DFT results

harmonic transition-state theory on optB88-vdW//rev-vdW-DF2 run on NbCl4(ads) → NbCl3(ads) + Cl(ads) on Si-terminated NbSi2(10-12) (remark: the same calculation in rev-vdW-DF2 missed its lab check on barriers; the surface itself rearranges; the saddle is mainly another motion than the bond's breaking) finished: log10 of the site-normalized backward rate constant in s⁻¹ at unit coverages, 300 °C = 5.2
transition-state theory on HSE06-D3(BJ)//r2SCAN+rVV10 with a CCSD(T) cluster correction run on otherwise H-covered 4H-SiC(000-1), reaction H(g) + CH3* → CH4(g) (abstraction by a radical) at a surface C atom, a neighbouring C bears H, 0.98 nm² cell (remark: r2SCAN+rVV10 missed its lab check on barriers) finished: log10 of the barrier-crossing rate in s⁻¹ per vacant site from the gas phase at 1100 °C and 1 Torr = 0.8, log10 of the barrier-crossing rate in s⁻¹ per vacant site from the gas phase at 1350 °C and 1 Torr = 1.5, log10 of the barrier-crossing rate in s⁻¹ per vacant site from the gas phase at 1600 °C and 1 Torr = 2.1